First-principles data

| crystal | case | functional | remark | result |
|---|---|---|---|---|
| In-Ga-Zn oxide (amorphous, 2:1:2 metal atomic ratio) | O atom (bonded to 1 In, 1 Ga and 1 Zn; to 1 In, 1 Ga and 2 Zn without the defect; 3.64 Å from the defect) at interstitial H (charge -1; as a hydroxyl; nearest metals Zn at 2.6 Å, Zn at 2.7 Å, In at 2.7 Å, Ga at 3.0 Å and Zn at 3.2 Å) | LAK on r²SCAN geometries | such values missed their lab check; a learned potential made the glass; it may ionize in a larger cell; metals trap two of the electrons, and in HSE06 such forms are almost never as stable as charge +1; includes a lasting rearrangement of the glass | ¹⁷O quadrupolar coupling constant C_Q 4.73 MHz |
| In-Ga-Zn oxide (amorphous, 4:1:1 metal atomic ratio) | O atom (bonded to 2 In and 1 Ga; 3.01 Å from the defect) at an O vacancy holding one H (charge +1; as H on metal; the missing O was bonded to 3 In and 1 Zn; nearest metals In at 2.2 Å, In at 2.3 Å, Zn at 2.5 Å, In at 2.6 Å and Ga at 3.3 Å) | LAK on r²SCAN geometries | such values missed their lab check; a learned potential made the glass | ¹⁷O quadrupolar coupling constant C_Q 4.65 MHz |
| In-Ga-Zn oxide (amorphous, 3:2:1 metal atomic ratio) | O atom (bonded to 2 In, 1 Ga and 1 Zn; to 1 In, 1 Ga and 1 Zn without the defect; 3.34 Å from the defect) at an O vacancy (charge +2; the missing O was bonded to 1 In and 2 Ga; nearest metals Ga at 1.7 Å, In at 2.3 Å, Ga at 2.9 Å, Ga at 3.0 Å and In at 3.5 Å) | r2SCAN meta-GGA | such values missed their lab check; a learned potential made the glass | ¹⁷O quadrupolar coupling constant C_Q 2.62 MHz; quadrupolar asymmetry parameter ηQ 0.57 |
| amorphous In-Ga-O with In:Ga = 1:5 | O atom (bonded to 1 In and 3 Ga; to 1 In and 2 Ga without the defect; 3.92 Å from the defect) at an O vacancy (charge +2; the missing O was bonded to 3 Ga; nearest metals Ga at 1.9 Å, Ga at 2.2 Å, Ga at 2.8 Å, Ga at 3.0 Å and Ga at 3.3 Å) | HSE06 on r²SCAN geometries | such values missed their lab check; a learned potential made the glass; includes a lasting rearrangement of the glass | ¹⁷O quadrupolar coupling constant C_Q -2.29 MHz |
| amorphous In-Ga oxide (In:Ga = 2:1) | O atom (bonded to 4 In at 2.07 to 2.44 Å), defect-free, quenched sample 8 | HSE06 on r²SCAN geometries | such values missed their lab check; a learned potential made the glass | ¹⁷O quadrupolar coupling constant C_Q -0.86 MHz |
| In-Ga-Zn oxide (amorphous, 5:1:6 metal atomic ratio) | O atom (bonded to 3 In and 1 Zn; 3.82 Å from the defect) at an O vacancy (charge 0; the missing O was bonded to 3 In; nearest metals In at 1.5 Å, In at 2.2 Å, In at 2.6 Å, In at 3.5 Å and Zn at 3.5 Å) | r2SCAN meta-GGA | such values missed their lab check; a learned potential made the glass; includes a lasting rearrangement of the glass | ¹⁷O quadrupolar coupling constant C_Q 3.16 MHz; quadrupolar asymmetry parameter ηQ 0.78 |
| amorphous In-Ga oxide (In:Ga = 3:1) | O atom (bonded to 2 In and 1 Ga; 3.74 Å from the defect) at an O vacancy holding one H (charge -1; as H on metal; the missing O was bonded to 3 In and 1 Ga; nearest metals In at 1.9 Å, In at 2.0 Å, Ga at 2.1 Å, In at 2.7 Å and Ga at 3.7 Å) | LAK on r²SCAN geometries | such values missed their lab check; a learned potential made the glass; it may ionize in a larger cell; metals trap two of the electrons, and in HSE06 such forms are almost never as stable as charge +1; the sign means little, as η is near 1 | ¹⁷O quadrupolar coupling constant C_Q -3.25 MHz |
| low-density non-crystalline InGaZnO₄ (mass density 5.24 g/cm³) | O atom (bonded to 2 Ga and 1 Zn; 3.59 Å from the defect) at interstitial H (charge +1; as a hydroxyl; nearest metals Zn at 2.5 Å, In at 2.7 Å, Zn at 3.0 Å, Zn at 3.1 Å and Ga at 3.4 Å) | HSE06 on r²SCAN geometries | such values missed their lab check; a learned potential made the glass; includes a lasting rearrangement of the glass | ¹⁷O quadrupolar coupling constant C_Q 3.59 MHz |
| amorphous Ga-Zn oxide (Ga:Zn = 2:1) | O atom (bonded to 3 Ga; 2.88 Å from the defect) at an O vacancy holding one H (charge -1; as H on metal; the missing O was bonded to 3 Ga; nearest metals Ga at 1.6 Å, Ga at 1.7 Å, Ga at 2.2 Å, Zn at 3.3 Å and Ga at 3.5 Å) | LAK on r²SCAN geometries | such values missed their lab check; a learned potential made the glass; metals trap two of the electrons | ¹⁷O quadrupolar coupling constant C_Q 4.98 MHz |
| amorphous Ga-Zn-O with Ga:Zn = 1:2 | O atom (bonded to 2 Ga and 2 Zn; 2.93 Å from the defect) at interstitial H (charge -1; as a hydroxyl; nearest metals Ga at 2.5 Å, Zn at 2.6 Å, Ga at 2.7 Å, Zn at 2.7 Å and Zn at 2.7 Å) | LAK on r²SCAN geometries | such values missed their lab check; a learned potential made the glass; metals trap two of the electrons, and in HSE06 such forms are almost never as stable as charge +1 | ¹⁷O quadrupolar coupling constant C_Q 4.32 MHz |
| In-Ga-Zn oxide (amorphous, 2:3:1 metal atomic ratio) | O atom (bonded to 3 Ga; 2.56 Å from the defect) at an O vacancy (charge 0; the missing O was bonded to 1 In and 2 Ga; nearest metals Ga at 1.6 Å, In at 1.7 Å, Ga at 2.8 Å, Ga at 3.2 Å and Ga at 3.6 Å) | LAK on r²SCAN geometries | such values missed their lab check; a learned potential made the glass; includes a lasting rearrangement of the glass | ¹⁷O quadrupolar coupling constant C_Q 3.17 MHz |
| amorphous In-Zn oxide (In:Zn = 1:5) | O atom (bonded to 4 Zn; 3.56 Å from the defect) at an O vacancy with one H 2.6 Å away (charge +1; as H on metal; the missing O was bonded to 1 In and 3 Zn; the metals nearest to the vacant site are Zn at 2.4 Å, Zn at 2.6 Å, Zn at 2.7 Å, In at 2.9 Å and Zn at 3.1 Å) | LAK on r²SCAN geometries | such values missed their lab check; a learned potential made the glass; includes a lasting rearrangement of the glass | ¹⁷O quadrupolar coupling constant C_Q 1.39 MHz |
| In-Ga-Zn oxide (amorphous, 1:4:1 metal atomic ratio) | O atom (bonded to 2 In and 2 Ga; 2.99 Å from the defect) at an O vacancy holding one H (charge -1; as H on metal; the missing O was bonded to 2 Ga and 1 Zn; nearest metals Ga at 1.5 Å, Ga at 1.5 Å, Zn at 2.1 Å, Zn at 3.5 Å and Zn at 3.6 Å) | LAK on r²SCAN geometries | such values missed their lab check; a learned potential made the glass; metals trap two of the electrons, and in HSE06 such forms are almost never as stable as charge +1; the sign means little, as η is near 1 | ¹⁷O quadrupolar coupling constant C_Q 4.11 MHz |
| amorphous In-Zn oxide (In:Zn = 1:2) | O atom (bonded to 2 In and 2 Zn; 3.71 Å from the defect) at interstitial H (charge -1; as a hydroxyl; nearest metals Zn at 2.4 Å, Zn at 2.5 Å, In at 2.9 Å, Zn at 3.0 Å and In at 3.1 Å) | HSE06 on r²SCAN geometries | such values missed their lab check; a learned potential made the glass; it may ionize in a larger cell; metals trap two of the electrons, and in HSE06 such forms are almost never as stable as charge +1; includes a lasting rearrangement of the glass; the sign means little, as η is near 1 | ¹⁷O quadrupolar coupling constant C_Q 1.97 MHz |
| amorphous In-Zn oxide (In:Zn = 5:1) | O atom (bonded to 2 In and 1 Zn at 1.89 to 2.12 Å), defect-free, quenched sample 5 | r2SCAN meta-GGA | such values missed their lab check; a learned potential made the glass | ¹⁷O quadrupolar coupling constant C_Q 5.01 MHz; quadrupolar asymmetry parameter ηQ 0.10 |
| amorphous In-Zn-O with In:Zn = 2:1 | O atom (bonded to 2 In and 2 Zn; 2.70 Å from the defect) at two interstitial H from a split H2 (charge 0; as one H on metal and a hydroxyl; the metals nearest to either H are Zn at 1.6 Å, Zn at 2.4 Å, In at 2.5 Å, Zn at 2.6 Å and In at 2.7 Å) | HSE06 on r²SCAN geometries | such values missed their lab check; a learned potential made the glass | ¹⁷O quadrupolar coupling constant C_Q 3.42 MHz |